ωB97M-V/SMD//B3LYP-D4 predicts that the aqueous-phase reaction between H$_{2}$O and Ti(OH)$_{3}$(OSi(OH)$_{3}$) producing Si(OH)$_{4}$ and Ti(OH)$_{4}$ (undissociated molecules at 1 mol/L in pure water, no explicit solvent) (remark: checked against only a few measurements) has a Gibbs energy of reaction at 25 °C of 3.1 kJ/mol and an electronic energy of reaction of 30.6 kJ/mol. r2SCAN gives P on In's site in bixbyite In2O3 in Ia-3 (charge +2, C2 symmetry, local vibrational mode: the 2nd highest of 4) (remark: its lab check passed, but had no case like this) a harmonic wavenumber of 895 cm-1. r2SCAN predicts that an O atom (bonded to 2 In, 1 Ga and 1 Zn at 1.82 to 2.26 Å) in amorphous oxide with a metal composition of In:Ga:Zn = 2:1:1 (defect-free, quenched sample 4) (remark: such values missed their lab check; a learned potential made the glass) has a quadrupole coupling C_Q of ¹⁷O of 4.52 MHz and a field-gradient asymmetry η of 0.36. r²SCAN with HSE06 band edges predicts that a substitutional Ir impurity at the Si site in zinc-blende GeSi (with the pure elements as reservoirs) (remark: not checked against measurements) has a formation energy with Fermi level in mid gap of 1.13 eV and a most stable charge with Fermi level in mid gap of 0.00 e. r²SCAN+rVV10 gives the band of the antisymmetric Si-Cl stretch of Cl bonded to Si (one mode per cell) at the reacting site after the step SiCl2(g) → SiCl2* (at the two atoms of one dimer (bare Ge and bare Ge)) on otherwise H-terminated Si(001)-2×1 (2.4 nm² cell) (remark: the product may have lower forms) a harmonic wavenumber of 570 cm-1. RPBE predicts that a Ga dangling bond (backed by three N) near the interface of Al2SiO5 on GaN(0001) (0.9 Å into the GaN from interface 1, the Ga face, (0001), of GaN against Al2SiO5, total charge 0, reaction: Ga• + HF → Ga-F + H) (remark: one path at one site in one model; the start is hardly a minimum; not checked against measurements) has an energy of the initial state relative to the neutral dangling bond alone and HF in the gas of 2.00 eV. ωB97M-V/C-PCM//B3LYP-D4 predicts that aqueous Ge-Si scission with HF$_{2}$⁻ as the etching species (Ge(SiH$_{3}$)F$_{2}$-SiH$_{3}$ cluster for SiGe) (3 further explicit waters, etchant at 1 mol/L, associative path) (remark: this method missed its lab check) has a Gibbs energy of the reactant complex relative to the separated reactants (25 °C) of 5.4 kJ/mol, a Gibbs energy of the first transition state relative to the separated reactants (Ge-O forms and 2 H transfers, 25 °C) of 59.2 kJ/mol, a Gibbs energy of the first intermediate relative to the separated reactants (adduct, 25 °C) of 39.7 kJ/mol, a Gibbs energy of the second transition state relative to the separated reactants (Ge-F forms, Ge-O breaks and H transfer, 25 °C) of 56.8 kJ/mol, a Gibbs energy of the second intermediate relative to the separated reactants (adduct, 25 °C) of 12.7 kJ/mol and a Gibbs energy of the third transition state relative to the separated reactants (Ge-F forms and H transfer, 25 °C) of 88.1 kJ/mol. HSE06 gives Sb on Se's site in zinc-blende ZnSe in F-43m (with the pure elements as reservoirs) (remark: not checked against measurements) a formation energy with Fermi level in mid gap of 2.81 eV, a most stable charge with Fermi level in mid gap of -1 e, a formation energy with Fermi level at valence band top (charge +1) of 2.56 eV, a formation energy with Fermi level at valence band top (charge 0) of 3.03 eV and a formation energy with Fermi level at valence band top (charge -1) of 4.01 eV. RPBE//r²SCAN+rVV10 gives the reaction O-WCl4* + AlMe3 → O-WMeCl3* + AlMe2Cl (ligand swap with a co-reactant; following O-H* + WCl5 → O-WCl4* + HCl; the grafted W is bonded to one O and one OH of the surface) on α-cristobalite SiO2(101) with 4.9 single silanols per nm² (1.63 nm² cell) (remark: not checked against measurements) an activation barrier (from the adsorbed state) of 0.00 eV, a transition-state energy (relative to the separated reactants) of -0.37 eV, a reverse barrier (from the adsorbed products) of 0.54 eV and an overall barrier (largest rise from any state to a later one, desorption included) of 0.00 eV. TASK on r²SCAN geometries predicts that β-Ga2O3 (C2/m) with Ti on 2.5% of the Ga sites (9.5×10²⁰ cm⁻³) (periodic array of neutral dopants, site beside 6 O, at the undoped r2SCAN lattice, no spin-orbit coupling) (remark: not checked against measurements) has a share of the conduction band edge on Ti of 1.8 % and a spin splitting of the conduction band edge (minority minus majority) of 0.006 eV. transition-state theory on r²SCAN+rVV10 gives the reaction [I]* + Hf(NMe2)4 → NMe2* + [I]Hf(NMe2)3 (Hf(NMe2)4 = tetrakis(dimethylamido)hafnium) at a full inhibitor layer of iodoethane (bound by EtI → C2H5* + I*; 2.7 per nm²), less one molecule per cell, on bare Cu(111) surface (1.48 nm² cell, gas at 10 Pa) (remark: not checked against measurements; with estimated vibrations) a log10 of the prefactor of the reaction from the adsorbed state in s⁻¹ (250 °C) of 9.9 and a log10 of the rate constant of the reaction from the adsorbed state in s⁻¹ (250 °C) of -2.5. ωB97M-V//ωB97X-D3(BJ) gives the gas-phase dissociation TaF5(CO)⁺ (rearranged) → TaF5⁺ + CO (remark: not checked against measurements) a dissociation energy at 0 K of 2.23 eV.